Calculated properties

Calculations on Ba2MnSbO6 [Fm-3m, #225] with r²SCAN yield a Curie temperature of 390 K, a mean field temperature of 507 K, a Curie Weiss temperature of 507 K and a magnon bandwidth of 97 meV.

Calculations on VMoCr2 [Fm-3m] with r²SCAN yield a Curie temperature of 1310 K, a mean field temperature of 1760 K, a Curie Weiss temperature of -1850 K and a magnon bandwidth of 998 meV.

Calculations on V2CrFe [P4/mmm, #123] with r²SCAN yield a Curie temperature of 1810 K, a mean field temperature of 2520 K, a Curie Weiss temperature of -6000 K and a magnon bandwidth of 843 meV.

Calculations on Ba2YHfO6 [Fm-3m] with r²SCAN yield a Curie temperature of 131 K, a mean field temperature of 175 K, a Curie Weiss temperature of 175 K and a magnon bandwidth of 817 meV.